DFT results

When LaYSeTe in R3m is calculated with PBEsol (remark: without LO-TO splitting), the maximum zone-center phonon frequency (no LO-TO splitting) is 203 1/cm.
When IO2F in Cc is calculated with PET-OMat-S+D3(BJ) (machine-learned potential) (remark: without LO-TO splitting), the maximum zone-center phonon frequency (no LO-TO splitting) is 853 1/cm.